gaseous SnF2 (name: tin difluoride) was studied in ωB97M-V//ωB97X-D3(BJ), where its Sn 5s share of the orbital emptied by vertical ionization equals 45 %, its F 2p share of the orbital emptied by vertical ionization equals 38 %, its Sn 5p share of the orbital emptied by vertical ionization equals 14 % and its root-mean-square radius of the orbital emptied by vertical ionization equals 1.7 Å. Within DD-RSH-CAM, a C interstitial defect (Cᵢ) in alpha-GeSe (remark: a lower state may be missing; a further charge may be stable; this method missed its lab check) is found to have a lowest stable charge of -2 e. Within PBEsol on HSE06 geometries, the Ge-N pair (Ge_Si–N_O) in low quartz (SiO₂) (charge 0, spin 1/2, about C1 symmetry, nucleus: O with 2 Si at 1.60 to 1.61 Å, 2.66 Å from the atom with the most spin) is found to have an isotropic ¹⁷O hyperfine coupling a of -3.78 MHz, an axial ¹⁷O hyperfine coupling b (A∥ = a + 2b) of -1.88 MHz, a quadrupole coupling eQVzz/h of ¹⁷O of -4.96 MHz and a net spin on the atom (in its Voronoi cell) of 0.010 electrons. Hf in place of one Nb atom 3.3 Å below the Si-terminated NbSi2(10-12) surface was studied in r2SCAN+rVV10 on rescaled rev-vdW-DF2 geometries (remark: the same calculation in rev-vdW-DF2 missed its lab check on pure metals), where its substitution energy (Hf taken from solid Hf, Nb returned to solid Nb) equals 0.21 eV and its segregation energy (from the like site 4.1 Å deep, negative if this site is favored) equals -0.10 eV. A B-vacancy complex (B_Si–v_Si) in Si (μ_tot(q = +1) = 0 μB, μ_tot(q = 0) = 1 μB) was studied in r2SCAN (remark: the carrier changes its orbital on the way; a real capture probably passes through an excited state; from an extrapolated curve; such barriers missed their lab check, and real ones can be far lower), where its classical capture barrier from the configuration-coordinate curves (electron capture at charge +1) equals 0.96 eV. Within PBEsol, Ni at the Σ3 (112)[1-10] symmetric tilt grain boundary in bcc Mo (one solute atom per 0.73 nm²) (remark: only its sign in r2SCAN was checked against measurements) is found to have a Rice-Wang change in the work of separation per solute atom (negative if embrittling) (solute at its most stable site on either fracture surface) of -0.61 eV. Within HSE06 on r2SCAN+rVV10 geometries, O-deficient, La-doped monoclinic ZrO₂ (P21/c), 6.25% of cation sites holding La and 1.56% of O sites empty for charge neutrality (zero stress, one Zr₃₀La₂O₆₃ special quasirandom structure (SQS)) (remark: not checked against measurements) is found to have a highest filled level relative to the polar Pca21 phase's (aligned at the anions) of -0.03 eV and a lowest empty level relative to the polar Pca21 phase's (aligned at the anions) of 0.06 eV. Within HSE06-D3(BJ)//r2SCAN+rVV10, the reaction Al* + H(Me2amd)(g) → Al(Me2amd)* + H* (on O) (Me2amd = N,N'-dimethylacetamidinate) at a top Al atom (originally bonded to 3 O) on clean (0001)-oriented α-Al₂O₃ slab (1.37 nm² slab cell) (remark: not checked against measurements; a state may be metastable) is found to have a reaction energy of the ligand's uptake of -2.55 eV. An O atom (bonded to 1 Ga and 2 Zn; 3.94 Å from the defect) at interstitial H (charge +1; as a hydroxyl; nearest metals Zn at 2.3 Å, Ga at 2.4 Å, Ga at 2.7 Å, Zn at 2.8 Å and Zn at 3.2 Å) in amorphous In-Ga-Zn oxide (In:Ga:Zn = 1:1:4) was studied in LAK on r2SCAN geometries (remark: such values missed their lab check; a learned potential made the glass; includes a lasting rearrangement of the glass), where its quadrupole coupling C_Q of ¹⁷O equals 3.72 MHz. An O atom (bonded to 1 In and 2 Zn; to 2 In and 2 Zn without the defect; 3.07 Å from the defect) at an O vacancy (charge +2; the missing O was bonded to 2 In and 2 Zn; nearest metals Zn at 2.5 Å, Zn at 2.5 Å, In at 2.5 Å, In at 3.0 Å and Zn at 3.1 Å) in non-crystalline In–Ga–Zn oxide with [In]:[Ga]:[Zn] = 2:1:3 was studied in r2SCAN (remark: such values missed their lab check; a learned potential made the glass), where its quadrupole coupling C_Q of ¹⁷O equals 3.83 MHz and its field-gradient asymmetry η equals 0.48. Within r2SCAN, a Si vacancy (V_Si) near the interface of SiO₂ with the polar basal faces of 4H-SiC (3.8 Å into the 4H-SiC from interface 2, the C face, (000-1), of 4H-SiC against SiO2, at a site bonded to 4 C, Fermi level at the VBM of 4H-SiC, against Si) (remark: one site in one model; not checked against measurements) is found to have a formation energy (charge -1) of 8.51 eV, a formation energy (charge -2) of 10.56 eV, a formation energy (charge -3) of 13.12 eV and a formation energy (charge -4) of 16.19 eV. Within r2SCAN, an In atom (bonded to 5 O; 2.75 Å from the defect) at an O vacancy holding two H (charge +2; as one H on metal and a hydroxyl; the missing O was bonded to 3 In; nearest metals In at 1.8 Å, In at 2.3 Å, In at 2.3 Å, In at 3.2 Å and In at 3.6 Å) in non-crystalline In–Ga–Zn oxide with [In]:[Ga]:[Zn] = 10:1:1 (remark: such values missed their lab check, which had only other elements; a learned potential made the glass) is found to have a quadrupole coupling C_Q of ¹¹⁵In of 108 MHz and a field-gradient asymmetry η of 0.31.